Computed values

Formula; Space group; System; Theory; Remark; Result
YAlSi₂(101̄1) surface; P3̄m1; Si termination above Al; r²SCAN; -; tensile surface stress averaged over directions 0.3 N/m
olivine-type Ca₂SiSe₄; -; aluminum atom occupying a silicon lattice site, in the growth that favours it most; r2SCAN+rVV10 with HSE06 band edges; further charges may be stable; formation energy with Fermi level in mid gap 0.05 eV
ordered ZnSn₀.₅Si₀.₅P₂; I4̄; zinc vacancy, site 2c at 0 0.5 0.25; r2SCAN with HSE06 band edges; further charges may be stable; emission width at 300 K (electron capture at charge +2) 0.25 eV
AgNb(PO₄)₂; C2/m; tungsten atom occupying a niobium lattice site; HSE06; -; "transition level above valence band (+1/0) 1.52 eV; transition level below conduction band (+1/0) 1.47 eV; transition level above valence band (0/-1) 2.71 eV; transition level below conduction band (0/-1) 0.29 eV"
ordered Ba₁.₅Ca₀.₅Si; Ibam; lanthanum atom occupying a barium lattice site, site 4a at 0 0 0.25, in the growth that favours it most; r2SCAN with HSE06 band edges; further charges may be stable; formation energy with Fermi level in mid gap -0.12 eV
Rb₂ZnH₄(100) surface; Pnma; Rb termination above H, from the bulk band edges; HSE06; -; electron affinity -0.28 eV
bixbyite Y₂O₃; -; zirconium atom occupying an yttrium lattice site complexed with a zirconium atom occupying an yttrium lattice site; HSE06; -; "binding energy (positive if they attract) (Fermi level at the host's own trapped hole's level) -0.31 eV; binding energy (positive if they attract) (Fermi level at mid-gap) -0.31 eV; binding energy (positive if they attract) (Fermi level at the conduction band's bottom) -0.08 eV; binding energy (positive if they attract) (between neutral defects) 0.28 eV"
Ga5As3S3; Pmm2; interstitial H; HSE06; further charges may be stable; "transition level above valence band (+1/-1) 1.62 eV; transition level below conduction band (+1/-1) 0.09 eV"
AgBi₄F₁₃; I4̄; small hole polaron; r²SCAN; -; "trapping energy 1.34 eV; level above valence band 2.87 eV; distortion energy 1.53 eV"
Sr₃YRhO₆; R3̄c; neutral strontium vacancy, Sr-rich; r²SCAN; -; formation energy 6.96 eV
rhombohedral K₂Sn₂O₃(011̄5) surface; -; half a layer of KO termination above Sn; r²SCAN; -; "empty surface states below conduction bottom 1.05 eV; tensile surface stress averaged over directions 0.1 N/m"
Cu₂HgSiSe₃S(010) surface; Cm; Cu termination above Se; r²SCAN; -; outer atoms move out from slab middle (Cu) -0.82 Å
Y₃Pt₄Ge₆; P2₁/m; Ge–Pt antisite pair, charge: 0; r²SCAN; -; energy to exchange two nearby atoms 1.02 eV
KCu2(SO4)2(OH)2; C2/m; (20-1) surface, ending in O over SO and H, from the bulk band edges; HSE06; -; electron affinity 7.53 eV
ZnSi₀.₃₇₅Ge₀.₆₂₅P₂; I4̄2d; statistically disordered mixed crystal; r²SCAN; -; volume 19.5 Å³ per atom
monoclinic MgWO₄; -; aluminum atom occupying a magnesium lattice site; HSE06; further charges may be stable; "transition level above valence band (+1/0) 4.17 eV; transition level below conduction band (+1/0) 0.67 eV"